Calculated properties

| Compound | Symmetry | Case | Theory | Remark | Result |
|---|---|---|---|---|---|
| hydrogen interstitial near the interface between orthorhombic Hf0.5Zr0.5O2(100) and amorphous SiO2 | - | 6.4 Å into the amorphous SiO2 from interface 1, bonded to 1 O at charge +1, bonded to 1 Si at charge -1, Fermi level at the VBM of orthorhombic Hf0.5Zr0.5O2, against H2 molecules | DFT-r2SCAN | one site in one model; not checked against measurements | formation energy (charge +1) -1.66 eV |
| Si0.5Ge0.5(100) with every dimer's Si capped by OH and its Ge by H, the OH groups on alternate sides of the row | - | band of the antisymmetric Hf-Cl stretch of Cl bonded to Hf (mixed with the motion of the slab's own bonds; 2 modes per cell) at the reacting site after the step O-H* + HfCl4 → O-HfCl3* + HCl, lateral cell size 1.2 nm² | r2SCAN+rVV10 | one random arrangement of the alloy; the product may have lower forms; less sure, as it couples to atoms that were held | share of the named motion in the band 77 % |
| gas-phase reaction Ru(dmpd)2 + C6H5OH → Ru(OC6H5)(dmpd) + Hdmpd | - | second reactant: a molecular model of a phenolic hydroxyl; surface modeled: an oxidised carbon mask, or a resist; Hdmpd: 2,4-dimethyl-1,3-pentadiene, dmpd: 2,4-dimethylpentadienyl | transition-state theory with Eckart tunneling on PW6B95-D3(BJ)//ωB97X-D3(BJ) | not checked against measurements; part of the path wasn't followed, so the barrier may be higher | log10 of the rate constant in cm³ molecule⁻¹ s⁻¹ (100 °C, high-pressure limit) -24.7; log10 of the rate constant in cm³ molecule⁻¹ s⁻¹ (200 °C, high-pressure limit) -22.9; log10 of the rate constant in cm³ molecule⁻¹ s⁻¹ (300 °C, high-pressure limit) -21.7; log10 of the rate constant in cm³ molecule⁻¹ s⁻¹ (400 °C, high-pressure limit) -20.8 |
| Ti(OiPr)4 adsorbed on bare GaN(10-10) | - | adsorbed without dissociation, 0.55/nm² | r2SCAN+rVV10 | - | shortest bond from adsorbate Ti to surface N 2.00 Å; shortest bond from adsorbate O to surface Ga 1.89 Å; largest change in Ti-O bond length on adsorption 0.307 Å; largest change in C-O bond length on adsorption 0.044 Å |
| NiAl | Pm-3m | K on Ni's site, rich limits set by the pure elements or spontaneous vacancies, ignoring other compounds | DFT-r2SCAN | not checked against measurements; may not be converged with the cell's size | solution energy (Ni-rich, K from bulk K) 7.05 eV; solution energy (Al-rich, K from bulk K) 6.00 eV |
| m-HfO2(-111) (bare, then O exchanged for 2 Cl, 5.3/nm²) | - | recoil ejection of HfCl3 from the surface, outward momentum normal to the surface imparted to the entire HfCl3 moiety, attached via 3 Hf–Cl bonds with its Hf lying 1.59 Å beneath the topmost atom, 1.31 nm² simulation cell, 0 K | DFT-r2SCAN | - | mean length of its Hf-Cl bonds to the surface (before the kick) 2.65 Å; mean Hf-Cl bond length within the group (before the kick) 2.32 Å; total Bader charge of the group (before the kick) 0.62 e; Bader charge of the kicked Hf (before the kick) 2.37 e; mean Bader charge of the Cl bonded to it (before the kick) -0.67 e |
| Si2N2O (amorphous, surface groups per nm²: 1.7 NH2, 3.4 OH, 3.4 NH) | - | etch step (*NH)2(*O)Si(OH) + HF(g) → (*NH)2(*O)SiF + H2O(g) (HF replacing OH), reacting Si: initial d(Si-O) = 1.62, 1.66 Å, d(Si-N) = 1.70, 1.73 Å, 1.62 Å bond broken, 1.18 nm² supercell | transition-state theory on RPBE//r2SCAN+rVV10 | r2SCAN+rVV10 missed its lab check on barriers; its edge-sharing tetrahedra may be unusually reactive; one patch of a glass that a learned potential made; one site of one small amorphous model; the surface is metastable, as it has a lower form | log10 of the rate constant of crossing the barrier in s⁻¹ (from the adsorbed state, 25 °C) -14.5; log10 of the rate constant of crossing the barrier in s⁻¹ (from the adsorbed state, 250 °C) -2.9; log10 of the rate constant of crossing the barrier in s⁻¹ (from the adsorbed state, 600 °C) 3.2 |
| SiHI2 adsorbed on Ni-terminated δ-Ni2Si(100) (axes b < a < c) precovered with 5.7 Cl per nm² | - | 1.05 nm² cell | r2SCAN+rVV10//rev-vdW-DF2 | the same calculation in rev-vdW-DF2 missed its lab check on clean surfaces | formation energy (against HI(g), SiH4(g) and H2(g)) -3.46 eV |